We ran PBE0-D3(BJ) on the gas-phase reaction Fe(CO)4(CNMe) → Fe(CO)3(CNMe) + CO (CNMe: methyl isocyanide) and found that its Fe-C internuclear distance to the outgoing ligand in the undissociated reactant is 1.782 Å, its total Wiberg-Mayer bond order to the leaving ligand is 0.81, its inverse compliance constant of the breaking bond is 309 N/m, its Bader charge of the leaving ligand in the reactant is -0.15 e and its bond snapping energy (electronic, unrelaxed fragments) is 256 kJ/mol. We ran r²SCAN+rVV10 on antipolar orthorhombic (Pbca) HfO2 doped with 3.12 cat.% Ba, charge-compensated by oxygen vacancies on 1.56% of the O sites (clamped to the polar phase's (111) plane at -3% biaxial strain, in its own lowest orientation, one quasi-random Hf31BaO63 cell) (remark: not checked against measurements) and found that its smallest pseudocubic lattice constant is 4.948 Å, its intermediate pseudocubic lattice constant is 5.031 Å and its longest pseudocubic lattice constant is 5.183 Å. We ran r²SCAN+rVV10//rev-vdW-DF2 on the fragmentation of adsorbed Al(CH3)2F into Al(CH3)F and CH3 adspecies on Al-terminated RuAl(100) (remark: the same calculation in rev-vdW-DF2 missed its lab check; the saddle has no imaginary mode on a rigid slab) and found that its E_a from the adsorbed reactant is 0.84 eV and its transition-state energy referenced to the vapour-phase reactant is -1.34 eV. We ran rev-vdW-DF2 on an ordered monolayer of the thiol C8H18S (R-SH → RS* + H*, R = octyl, H* on a surface anion) on adsorbate-free monoclinic HfO2(001) surface (2.53 molecules per nm², 2 per cell) (remark: this kind of calculation missed its lab check; includes a rearrangement of the surface) and found that its d_SAM (top uncoated-surface atom to top adsorbate atom, excl. H) is 5.8 Å. We ran PBE0-D3(BJ)//ωB97X-D3(BJ) on the reactant complex of the gas-phase ligand exchange Ni(tmeda)Cl2 + SiH2Cl2 → NiH(tmeda)Cl + SiHCl3 (triplet; tmeda: tetramethylethylenediamine) (remark: not checked against measurements) and found that its enthalpy relative to the separated reactants at 298 K is -23.2 kJ/mol. When the band of the symmetric Si-Cl stretch of Cl bonded to Si (mixed with the motion of the slab's own bonds; Si-Si stretch of Si bonded to two Cl and two Si; one mode per cell) at the reacting site after the step SiCl2(g) → SiCl2* (at the two atoms of one dimer (bare Si and bare Si)) on clean Si(001)-2×1 (2.4 nm² cell) is calculated with r²SCAN+rVV10 (remark: not checked against measurements; this method's intensities are noisy on Si and Ge, and weak ones by twofold or more; the product may have lower forms; less sure, as it couples to atoms that were held), the IR intensity per cell from the dynamic dipole normal to the surface is 13 km/mol. We ran ωB97X-D3(BJ) on the post-reaction complex for the gas-phase ligand metathesis TaF5 + SiH2Cl2 → TaClF4 + SiH2ClF (singlet) and found that its length of the Ta–F bond that is cleaved in the reaction is 2.29 Å, its bond order (Mayer) of the Ta–F bond broken on going from reactants to products is 0.22, its length of the Si–Cl bond that is cleaved in the reaction is 3.21 Å, its bond order (Mayer) of the Si–Cl bond broken on going from reactants to products is 0.06, its r(Ta–Cl) for the bond made in the reaction is 2.35 Å and its tantalum-chlorine bond order from Mayer analysis for the bond that the reaction forms is 1.01. We ran ωB97X-D3(BJ) on Rh(CH2CHCH2)(CO) + Si2H6 → Rh(CH2CHCH2)(SiH3)2(CO) (gas phase, oxidative addition) (remark: the bond is only partly broken in the product) and found that its 298 K reaction entropy at 1 bar is -169.4 J/(mol K) and its reaction zero-point energy change ΔE_ZPE is 8.1 kJ/mol.